Calculated properties

Compound, Space group, System, Theory, Remark, Result
reaction Ir(acac)(CO)2* → Ir(CH3C(O)CC(CH3)O)(CO)2* + H* on Ir(211) precovered with 1.6 acac per nm², -, "1.82 nm² cell, acac: acetylacetonate", rev-vdW-DF2, "this method missed its lab check on clean surfaces' barriers; the layer has a lower arrangement that the search missed; the layer rearranges into a higher form than its reference, and a lower one may exist; the search may have missed a lower arrangement of the layer", "energy of the transition state relative to the gas-phase reactant -2.99 eV; energy of the transition state less that on the clean surface, both relative to the gas 0.33 eV"
H2SO5(aq) oxidation of the Si–C bond of the SiC or SiCO cluster model Si(OH)2F–CH2SiH3, -, "3 extra waters included explicitly, relative to the preassociated etchant at 1 M, multistep oxidation path", r2SCAN-D4/SMD//B3LYP-D4, this method missed its lab check, "Gibbs energy of the reactant complex relative to the separated reactants (25 °C) 15.9 kJ/mol; Gibbs energy of the first transition state relative to the separated reactants (Si-O forms and H transfer, 25 °C) 55.9 kJ/mol; Gibbs energy of the intermediate relative to the separated reactants (adduct, 25 °C) 52.4 kJ/mol; Gibbs energy of the second transition state relative to the separated reactants (C-O forms, Si-C breaks, O-O breaks and 2 H transfers, 25 °C) 80.9 kJ/mol; Gibbs energy of the product complex relative to the separated reactants (25 °C) -292.0 kJ/mol"
β-Ga2O3(010) slab with a fluorinated surface holding 11.6 F per nm², -, "ligand transfer F* + SiF3Cl → Cl* + SiF4, which hands Cl to a top Ga atom (originally bonded to 3 F and 2 O), 1.37 nm² supercell", transition-state theory on rev-vdW-DF2//r2SCAN+rVV10, "r2SCAN+rVV10 missed its lab check on barriers; the barrier may be largely the molecule's release from another site; the surface is metastable, as it has a lower form", "log10 of the rate of crossing the barrier in s⁻¹ (from the gas at 1 Torr, per free site, 150 °C) 0.5; log10 of the rate of crossing the barrier in s⁻¹ (from the gas at 1 Torr, per free site, 250 °C) 0.4; log10 of the rate of crossing the barrier in s⁻¹ (from the gas at 1 Torr, per free site, 350 °C) 0.3; log10 of the rate constant of crossing the barrier in s⁻¹ (from the adsorbed state, 150 °C) 7.3; log10 of the rate constant of crossing the barrier in s⁻¹ (from the adsorbed state, 250 °C) 8.3; log10 of the rate constant of crossing the barrier in s⁻¹ (from the adsorbed state, 350 °C) 9.0"
zinc-blende CdTe, F-43m, "interstitial Ru, in the growth that favours it most, with chemical potentials relative to the elements of 0 eV for Ru", r2SCAN+rVV10 with HSE06 band edges, a lower state may be missing; not checked against measurements, formation energy with Fermi level in mid gap 3.15 eV
MgZnO2 (Pmc21) with W on 3.12% of the Mg sites (6.6×10²⁰ cm⁻³), -, "ordered alloy, periodic array of neutral dopants, at the undoped r2SCAN lattice, site symmetry m, no spin-orbit coupling", TASK on r2SCAN geometries, "not checked against measurements; another form is close in energy, and other methods may prefer it", share of the conduction band edge on W 7.7 %; spin splitting of the conduction band edge (minority minus majority) -0.231 eV
"loss of one H atom from adsorbed N2H4 to the Ru(0001) surface, leaving NH2NH* and H*, at a chlorine precoverage of 5.9 atoms per nm²", -, supercell area of 1.02 nm², r2SCAN+rVV10//rev-vdW-DF2, not checked against measurements, reaction energy (each species adsorbed separately) 0.00 eV
first transition state in the aqueous cleavage of the Sc-O bond of Sc(OH)2(H2O)-OSi(OH)3 (a cluster model of a silicate of Sc) by HF2⁻, -, "3 further explicit waters, etchant at 1 mol/L, a path on which the metal first binds the new group; at this point: Sc-F forms", B3LYP-D4/C-PCM, -, Sc-O distance (bond to the leaving group) 1.997 Å; magnitude of the imaginary frequency 109 cm-1; Sc-F distance (forming bond) 2.604 Å; angle between the forming bond and the bond to the leaving group 81 degrees
4H-carborundum, -, "Sc_Si center, 4H polytype, charge 0, spin 1/2, on the quasi-cubic site of Si, about Cs symmetry, nucleus: Si with 4 C at 1.87 to 1.88 Å, 1.87 Å from the atom with the most spin, mean of 3 alike", PBEsol on HSE06 geometries, -, net spin on the atom (in its Voronoi cell) 0.006 electrons
a-InGaZnO4, -, "O atom (bonded to 1 Ga and 3 Zn; 2.94 Å from the defect) at an O vacancy with one H 2.2 Å away (charge -1; as H on metal; the missing O was bonded to 1 In, 1 Ga and 1 Zn; the metals nearest to the vacant site are In at 1.6 Å, Ga at 1.7 Å, Zn at 2.5 Å, Zn at 2.7 Å and Ga at 3.7 Å)", DFT (r2SCAN), "such values missed their lab check; a learned potential made the glass; metals trap two of the electrons, and in HSE06 such forms are almost never as stable as charge +1", quadrupole coupling C_Q of ¹⁷O -2.15 MHz; field-gradient asymmetry η 0.06
clean GaP(110), -, "reaction In(CH3)3(g) → In(CH3)2* + CH3* (dissociative adsorption; In(CH3)2 goes to the P atom and CH3 to the Ga atom) at two bonded surface atoms (bare Ga and bare P), 1.25 nm² cell", HSE06-D3(BJ)//r2SCAN+rVV10, "its k-points omit Γ, so the gap may be too wide", "computed gap of the thin slab with its surface states (before the step) 2.34 eV; highest occupied level of the slab (before the step, relative to vacuum) -6.03 eV; lowest unoccupied level of the slab (before the step, relative to vacuum) -3.69 eV; computed gap of the thin slab with its surface states (with the products adsorbed) 2.33 eV"
adsorbate-free GaAs(110), -, "band of the symmetric N-C stretch of CH3 bonded to N (one mode per cell) at the reacting site after the step SiMe3(NMe2) → SiMe3* + NMe2*, 1.4 nm² surface cell", rev-vdW-DF2, the product may have lower forms, harmonic wavenumber 951 cm-1
nickel disilicide, Fm-3m, "vacancy-mediated ruthenium diffusion, occupying the Ni lattice site, associated with a missing Ni atom", PBEsol on r2SCAN geometries, not checked against measurements, solute-vacancy binding energy (positive if they attract) 0.02 eV